DFT results

Compound; Case; Functional; Remark; Initial-state ΔBE(O 1s) vs. the O mean in the defect-free film [eV]; Initial-state O 1s core-level shift (CLS) from the same atom's binding energy in the pristine structure [eV]
amorphous-phase InGaZnO4; "O atom (bonded to 1 Ga and 2 Zn; 3.07 Å from the defect) at an O vacancy holding two H (charge 0; as two H on metals; the missing O was bonded to 1 Ga and 2 Zn; nearest metals Zn at 1.5 Å, Zn at 2.7 Å, Zn at 2.8 Å, Zn at 3.5 Å and Ga at 3.5 Å)"; DFT-r2SCAN; "not checked against measurements; a learned potential made the glass; the structure isn't a minimum in HSE06; includes a lasting rearrangement of the glass; with the core hole its sign may differ"; 0.58; 0.76